{"compound": "Ra2S6U", "space_group": "P42/nmc", "method": "r²SCAN+rVV10 shifted to the HSE06 gap", "refractive index for 589 nm light polarised normal to the c axis": 2.58, "real part of the refractive index for E ∥ c at 589 nm": 2.33}
{"compound": "Cs2ThIBr5", "space_group": "I4mm", "method": "r²SCAN+rVV10 shifted to the HSE06 gap", "refractive index for 589 nm light polarised normal to the c axis": 1.88, "real part of the refractive index for E ∥ c at 589 nm": 1.91}
{"compound": "Tl6TeS2", "space_group": "P31m", "method": "r²SCAN+rVV10 shifted to the HSE06 gap", "refractive index for 589 nm light polarised normal to the c axis": 4.74, "real part of the refractive index for E ∥ c at 589 nm": 5.04}
{"compound": "defect wurtzite C2HN3", "method": "r²SCAN shifted to the HSE06 gap", "refractive index na at 589 nm": 2.07, "nb(589 nm)": 2.13, "real part of the refractive index for E ∥ c at 589 nm": 2.07}
{"compound": "Cs2F5Y", "space_group": "P4/mmm", "method": "r²SCAN shifted to the HSE06 gap", "refractive index for 589 nm light polarised normal to the c axis": 1.44, "real part of the refractive index for E ∥ c at 589 nm": 1.43}
{"compound": "ordered Cs0.5Rb0.5ZnSb", "space_group": "P-3m1", "method": "r²SCAN+rVV10 shifted to the HSE06 gap", "refractive index for 589 nm light polarised normal to the c axis": 3.77, "real part of the refractive index for E ∥ c at 589 nm": 2.50}
{"compound": "C19H14Cl2N2O", "space_group": "P-1", "method": "r²SCAN+rVV10 shifted to the HSE06 gap", "refractive index at 589 nm for light polarized at 41° to b": 1.69, "n(589 nm) at 47° from c": 2.09, "refractive index n at 31° from [100] (λ = 589 nm)": 2.43}
{"compound": "CeRbTe2", "space_group": "R-3m", "method": "r²SCAN+rVV10 shifted to the HSE06 gap", "refractive index for 589 nm light polarised normal to the c axis": 2.45, "real part of the refractive index for E ∥ c at 589 nm": 2.28}
{"compound": "CaCoMg14O16", "space_group": "Pmmm", "method": "r²SCAN+U shifted to the HSE06 gap", "refractive index na at 589 nm": 1.75, "nb(589 nm)": 1.74, "real part of the refractive index for E ∥ c at 589 nm": 1.73}
{"compound": "Na2NpO6V", "space_group": "C2/m", "method": "r²SCAN shifted to the HSE06 gap", "n(589 nm) at 57° from c": 2.34, "index of refraction at 589 nm for light polarized almost perpendicular to the ac-plane": 2.46, "refractive index n at 23° from [100] (λ = 589 nm)": 2.50}
{"compound": "AgLiNpO5", "space_group": "C2/c", "method": "r²SCAN shifted to the HSE06 gap", "real part of the refractive index for E ∥ c at 589 nm": 1.33, "nb(589 nm)": 1.80, "refractive index along a* (λ = 589 nm)": 2.23}
{"compound": "BMg2N3Zn", "space_group": "P63/mmc", "method": "r²SCAN shifted to the HSE06 gap", "refractive index for 589 nm light polarised normal to the c axis": 2.29, "real part of the refractive index for E ∥ c at 589 nm": 2.12}
{"compound": "AuLi2NpO6", "space_group": "C2/m", "method": "r²SCAN shifted to the HSE06 gap", "refractive index at 589 nm nearly parallel to a*": 2.19, "n(589 nm) at 7° from c": 2.59, "nb(589 nm)": 2.63}
{"compound": "C6H10AuCl", "space_group": "P41", "method": "r²SCAN+rVV10 shifted to the HSE06 gap", "refractive index for 589 nm light polarised normal to the c axis": 1.84, "real part of the refractive index for E ∥ c at 589 nm": 1.74}
{"compound": "GeIrNiO6", "space_group": "P-31c", "method": "r²SCAN+U shifted to the HSE06 gap", "refractive index for 589 nm light polarised normal to the c axis": 3.92, "real part of the refractive index for E ∥ c at 589 nm": 3.36}
{"compound": "Bi2F8Ra", "space_group": "C2/m", "method": "r²SCAN shifted to the HSE06 gap", "refractive index n at 44° from [100] (λ = 589 nm)": 1.76, "nb(589 nm)": 1.77, "n(589 nm) at 35° from c": 1.77}
{"compound": "lanthanum tungsten nitride (LaWN3)", "space_group": "Ama2", "method": "r²SCAN shifted to the HSE06 gap", "refractive index na at 589 nm": 2.90, "nb(589 nm)": 2.68, "real part of the refractive index for E ∥ c at 589 nm": 2.72}
{"compound": "Cs4USe4", "space_group": "I-42m", "method": "r²SCAN+rVV10 shifted to the HSE06 gap", "refractive index for 589 nm light polarised normal to the c axis": 1.93, "real part of the refractive index for E ∥ c at 589 nm": 1.94}
{"compound": "C16H14Cl2CuN4S2", "space_group": "P21/c", "method": "r²SCAN+rVV10 shifted to the HSE06 gap", "refractive index n at 19° from [100] (λ = 589 nm)": 1.82, "nb(589 nm)": 1.88, "n(589 nm) at 13° from c": 1.99}
{"compound": "CeCl4F2Rb2", "space_group": "C2/m", "method": "r²SCAN+rVV10 shifted to the HSE06 gap", "n(589 nm) at 48° from c": 1.66, "refractive index n at 38° from [100] (λ = 589 nm)": 1.78, "nb(589 nm)": 1.81}
{"compound": "C15H11ClO2", "space_group": "P21", "method": "r²SCAN+rVV10 shifted to the HSE06 gap", "nb(589 nm)": 1.80, "refractive index n at 15° from [100] (λ = 589 nm)": 1.81, "n(589 nm) at 16° from c": 1.87}
{"compound": "KTcCl5", "space_group": "P-1", "method": "r²SCAN+rVV10 shifted to the HSE06 gap", "n(589 nm) at 18° from c": 2.16, "refractive index n at 35° from [100] (λ = 589 nm)": 2.18, "refractive index at 589 nm for light polarized at 13° to b": 2.21}
{"compound": "C6H6CuN2O4", "space_group": "C2/c", "method": "r²SCAN+rVV10 shifted to the HSE06 gap", "n(589 nm) at 27° from c": 1.63, "nb(589 nm)": 1.76, "refractive index n at 62° from [100] (λ = 589 nm)": 1.77}
{"compound": "Cl6LiPb2Tl", "space_group": "R3", "method": "r²SCAN+rVV10 shifted to the HSE06 gap", "refractive index for 589 nm light polarised normal to the c axis": 2.07, "real part of the refractive index for E ∥ c at 589 nm": 2.05}
{"compound": "beryllium selenide (BeSe)", "space_group": "P63/mmc", "method": "r²SCAN shifted to the HSE06 gap", "refractive index for 589 nm light polarised normal to the c axis": 3.35, "real part of the refractive index for E ∥ c at 589 nm": 3.52}
{"compound": "BeF6InK", "space_group": "P21/m", "method": "r²SCAN shifted to the HSE06 gap", "refractive index n at 38° from [100] (λ = 589 nm)": 1.46, "n(589 nm) at 15° from c": 1.47, "nb(589 nm)": 1.48}
{"compound": "B2BaSe4", "space_group": "I4/m", "method": "r²SCAN shifted to the HSE06 gap", "refractive index for 589 nm light polarised normal to the c axis": 2.40, "real part of the refractive index for E ∥ c at 589 nm": 2.59}
{"compound": "ordered Cd0.5Zn0.5Te", "space_group": "P-4m2", "method": "r²SCAN+rVV10 shifted to the HSE06 gap", "refractive index for 589 nm light polarised normal to the c axis": 3.05, "real part of the refractive index for E ∥ c at 589 nm": 3.09}
{"compound": "C8H12CdN8O4", "space_group": "P21/c", "method": "r²SCAN+rVV10 shifted to the HSE06 gap", "refractive index n at 33° from [100] (λ = 589 nm)": 1.64, "nb(589 nm)": 1.77, "n(589 nm) at 20° from c": 2.06}
{"compound": "C16H16N2", "space_group": "Cc", "method": "r²SCAN+rVV10 shifted to the HSE06 gap", "nb(589 nm)": 1.75, "n(589 nm) at 14° from c": 1.85, "refractive index n at 55° from [100] (λ = 589 nm)": 2.00}
{"compound": "C8H8EuNO9", "space_group": "P-1", "method": "r²SCAN+rVV10 shifted to the HSE06 gap", "refractive index n at 23° from [100] (λ = 589 nm)": 1.59, "refractive index at 589 nm for light polarized at 25° to b": 1.79, "n(589 nm) at 17° from c": 1.94}
{"compound": "Cl6InNa2Tb", "space_group": "R3", "method": "r²SCAN+rVV10 shifted to the HSE06 gap", "refractive index for 589 nm light polarised normal to the c axis": 1.84, "real part of the refractive index for E ∥ c at 589 nm": 1.83}